compound & system & theory & remark & electrostatic potential of the top vacuum region relative to the bottom one [mV] & interlayer shear frequency ω_S in the rigid-layer model [cm^-1] & out-of-plane rigid-layer mode frequency [cm^-1] \\
\hline
SnSSe-on-HfSe2 bilayer, AbC AbC stacked, with the SnSSe layer ordered S-Sn-Se upward & site letters run upward, cations lowercase and anions uppercase, layers constrained to equal in-plane lattice constants & rev-vdW-DF2 & not checked against measurements & 182.2 & 17.7 & 29.5 \\